Calculated properties

| Compound | Symmetry | System | Method | Remark | Result |
|---|---|---|---|---|---|
| amorphous SiO2 with 4.1 OH per nm² | - | full inhibitor layer of benzotriazole (bound by benzotriazole + OH* → C6H4N3* + H2O), 1.45 nm² cell, 2.1 molecules per nm² | r2SCAN+rVV10 | one patch of a glass that a learned potential made; the full layer is unfavourable at 200 °C and 100 Pa; the slab has a lower form | top of the occupied states of the slab on the absolute (vacuum) energy scale -5.72 eV; slab CBM vs. vacuum -2.69 eV |
| dissociation of adsorbed MoHBr₃ into adsorbed MoBr₃ and H on Mo(110) | - | - | harmonic transition-state theory on optB88-vdW//rev-vdW-DF2 | the same calculation in rev-vdW-DF2 missed its lab check on barriers; the path may rise further; only an estimate, as no saddle converged; a reactant or product has no intact minimum; further bonds break past the saddle | log10 of the forward rate constant in s⁻¹ at 200 °C 10.4; log10 of the forward rate constant in s⁻¹ at 300 °C 10.7; log10 of the forward rate constant in s⁻¹ at 400 °C 10.9 |
| W(CO)₆ adsorbed on the bare a-InGaZnO₄ surface (a = amorphous) | - | adsorbed as the whole molecule, 0.86 per square nanometre | r2SCAN+rVV10 | one small patch, and a learned potential made the glass; a bond of the surface opens | min. d(W–Ga), adsorbate W to surface Ga 2.72 Å; min. d(O–Zn), adsorbate O to surface Zn 2.05 Å; min. d(C–O), adsorbate C to surface O 1.31 Å; largest-magnitude change in W-C bond length on adsorption (signed) 0.228 Å; largest-magnitude change in C-O bond length on adsorption (signed) 0.115 Å |
| bare hexagonal La2O3(0001) | - | C atom (in C2H6N; bonded to 3 H and N, and to La of the surface) of the adsorbed product of the step SiMe3(NMe2) → SiMe3* + NMe2*, coverage 0.83 per nm² | r2SCAN ΔSCF on r2SCAN+rVV10 geometries | not checked against measurements; the product may have lower forms; a little less sure, as it converged slowly | C 1s CLS (reference: C bonded to 3 H and 1 N in gaseous TMSDMA) -0.87 eV; relaxation contribution to the C 1s XPS chemical shift (referenced to C with 3 H and one N as bonded neighbors in TMSDMA vapor) -1.49 eV |
| t-Hf₀.₅Zr₀.₅O₂:Fe (P42/nmc) with 12.5% Fe on the cation sublattice and 3.12% charge-compensating V_O on the O sublattice | - | cell and ions relaxed to zero stress, single Hf₁₄Zr₁₄Fe₄O₆₂ SQS cell | DFT (LDA) | not checked against measurements; the tetragonal cell is distorted, and is tetragonal only on average; the gap is narrow, which makes responses unsure | mean electronic dielectric constant 5.67 |
| cobalt monosilicide (CoSi) | No. 198 | no deviation from stoichiometry | RPBE + transition-state theory with r2SCAN vibrations | the same calculation in r2SCAN missed its lab check on diffusion in compounds; the vibrations' electronic state is unsure; a lower path may exist | log10 D_Si (cm²/s) at 100 °C, net transport, not tracer -33.9; log10 D_Si (cm²/s) at 300 °C, net transport, not tracer -22.2; log10 D_Si (cm²/s) at 400 °C, net transport, not tracer -19.0 |
| gas-phase dissociative electron attachment e⁻ + MgMe(NH2) → Mg(NH2)⁻ + CH3 | - | - | ωB97M-V//ωB97X-D3(BJ) | not checked against measurements | 0 K thermochemical limit for the reaction 1.78 eV |
| pristine (001) facet of m-HfO₂ | - | C atom (in C2H3O; bonded to 3 H and C) of reacted acetic acid (split into C2H3O (on Hf and O) and OH (on Hf)), surface coverage 0.95 nm⁻² | HSE06 ΔSCF on r2SCAN+rVV10 geometries | its lab check passed, but had no case like this; the surface is metastable, as it has a lower form; other products may be lower | E_B(C 1s) (adsorbate-free surface E_vac = 0, calibrated to one experimental line) 291.18 eV |
| the gas-phase silylation Cu(Me-amd) + Si2H6 → Cu(SiH3) + SiH3N(C(CH3)(NCH3))(CH3) | - | Me-amd: N,N'-dimethylacetamidinate | ωB97M-V on a saddle from the learned potential OrbMol-v2 | not checked against measurements; DFT didn't confirm this saddle | electronic energy change from the separated reactants to the transition structure on the singlet potential energy surface -62.7 kJ mol⁻¹ |
| a (110) superlattice of rock-salt SrO and BaO | - | 2 and 2 cation planes in turn, stress-free, space group Pmmn, pseudocubic axes a ≤ b | DFT-PBEsol | the same calculation in PBEsol on the r2SCAN+rVV10 structure missed its lab check | high-frequency dielectric constant along a 4.10; electronic dielectric constant ε_∞ along b 4.10; optical permittivity ε_∞ along c 4.15 |
| BaTiO3 | P4mm | tetragonal perovskite structure, in tension along [100], other stresses relaxed | DFT-PBEsol | in r2SCAN the structure is unstable, or nearly so, even before it's strained | true tensile stress σ at ε = 15% 19.7 GPa; true tensile stress σ at ε = 17.5% 20.7 GPa; true tensile stress σ at ε = 20% 21.4 GPa; true tensile stress σ at ε = 22.5% 21.6 GPa; true tensile stress σ at ε = 25% 21.7 GPa; true tensile stress σ at ε = 27.5% 21.5 GPa |
| Ga_Sn substitutional impurity in free-standing monolayer SnS with a puckered honeycomb lattice | - | - | rev-vdW-DF2 | not checked against measurements | ΔH_f for q = 0 with solid Ga and α-Sn as reservoirs 0.64 eV |